Within r2SCAN meta-GGA, hexagonal Fe$_{3}$Al$_{2}$Si (space group P6$_{3}$/mmc, no. 194) is found to have a density of states within about 0.4 eV of the Fermi level of 0.425 states/eV per atom, a spin polarisation near the Fermi level of -18.40 % and a largest spin moment on one atom of 1.971 μB.

Within optB88-vdW, PdZn3 (space group I4/mmm) is found to have a density of states within about 0.2 eV of the Fermi level of 0.219 states/eV per atom and a mean Fermi velocity of 10.66 10⁵ m/s.